PBEsol predicts that FrAgCu2S2 (C2/m) (C2/m order with 33% unlike pairs) has a formation energy per atom of -0.45 eV/atom.
EAM (force field) gives PdNi6 (R-3m, no. 166) (remark: without LO-TO splitting) a highest Γ-point phonon frequency of 308 cm⁻¹.
PBEsol gives MnRh2Pd6 (C2/m, no. 12) (remark: not the ground state) an average nearest-neighbor distance at the 12-coordinate Pd site of 2.723 Å.
PBEsol predicts that Hf4Mn (Ibam, no. 72) has a formation energy per atom of 0.02 eV/atom.
PET-MAD-S 1.6 (machine-learned potential) gives K4HF3 (Pm-3m, no. 221) an atomic volume of 19.4 Å³ per atom.
LAK predicts that C16H10ZnN4O2 (P-1) (at 2 GPa) has a hole eff. mass (directional harmonic avg.) of 1.823 m_0.
LDA gives CaMg2Ru (Cmcm, no. 63) (remark: doubtful: it includes the strain energy of another functional's geometry) a formation energy per atom of 0.02 eV/atom.
r2SCAN predicts that HfSiC2 (Pmm2, no. 25) has a formation energy per atom of 0.41 eV/atom.
GW (G₀W₀@PBE) gives BaPbTi2O6 (Pmm2, no. 25) a calculated band-gap energy of 4.02 eV.
MACE-MPA-0 (machine-learned potential) gives RuCo2Ni2Si10 (R3m) (-3.6% biaxial strain in the (0001) plane, other dimensions held) an E_strain of 46.63 meV atom⁻¹ and a mean in-plane stress (negative in compression) of -16.63 GPa.
r2SCAN-L gives Ca3LaTe4 (Cmmm, no. 65) (same cell size and shape as Ca3LaSe4) a near-Fermi-level density of states (DOS, window half-width ≈ 0.2 eV) of 0.239 states/eV per atom.
DSH predicts that CO2 (R-3c, no. 167) (at a pressure of 4 GPa) has a calculated band-gap energy of 11.89 eV.
HSE06+D3 gives TeSO4 (C2/c, no. 15) (at a pressure of 4 GPa) a calculated Eg (direct) of 3.979 eV and a hole eff. mass (directional harmonic avg.) of 2.530 m_0.
r2SCAN+rVV10 gives Pb3O4 (Pbam, no. 55) (+1% strain along the [100] axis, no transverse cell relaxation) an electron effective mass m* of 0.53 m_0.
HSE06 gives GeSnO3 (Pm-3m, no. 221) a ρ_calc of 6.194 g/cm^3, a mean nearest-neighbour distance of 2.168 Å, a lattice parameter along the a axis of 4.003 Å and an average nearest-neighbor distance at the 6-coordinate Sn site of 2.002 Å.
MACE-MPA-0 (machine-learned potential) gives Zr2AgAuHg4 (Amm2, no. 38) (remark: doubtful: it relaxed to a cell whose proportions differ from the given one's by over 8%) a K0 of 92 GPa.